Calculated properties

Crystal & Symmetry & Case & Functional & Remark & Result \\
\hline
amorphous SiO2 with 4.1 OH per nm² & - & reaction (O)2Si(OEt)2* + H2O → (O)2Si(OH)(OEt)* + EtOH (co-reactant's ligand exchange; following O-H* + Si(OEt)4 → O-Si(OEt)3* + EtOH and then O-H* + O-Si(OEt)3* → (O)2Si(OEt)2* + EtOH; the grafted Si is bonded to two O of the surface), 1.45 nm² cell & transition-state theory on r2SCAN+rVV10 & this method missed its lab check on barriers; one patch of a glass that a learned potential made & log10 of the rate of crossing the barrier in s⁻¹ (from the gas at 1 Torr, per free site, 100 °C) -7.2; log10 of the rate of crossing the barrier in s⁻¹ (from the gas at 1 Torr, per free site, 200 °C) -5.6; log10 of the rate of crossing the barrier in s⁻¹ (from the gas at 1 Torr, per free site, 300 °C) -4.5; log10 of the rate of crossing the barrier in s⁻¹ (from the gas at 1 Torr, per free site, 400 °C) -3.7; log10 of the rate constant of crossing the barrier in s⁻¹ (from the adsorbed state, 100 °C) -3.3; log10 of the rate constant of crossing the barrier in s⁻¹ (from the adsorbed state, 200 °C) -0.5 \\
monoclinic HfO2 & P21/c & Sr on Hf's site next to W on Hf's site, charge -1, spin 1/2, about C1 symmetry, nucleus: O with 1 W at 1.95 Å and 2 Hf at 2.14 to 2.16 Å, 1.95 Å from the atom with the most spin & DD-PBE0 on HSE06 geometries & - & isotropic ¹⁷O hyperfine coupling a 2.52 MHz; axial ¹⁷O hyperfine coupling b (A∥ = a + 2b) -5.54 MHz; quadrupole coupling eQVzz/h of ¹⁷O -2.91 MHz; net spin on the atom (in its Voronoi cell) 0.037 electrons \\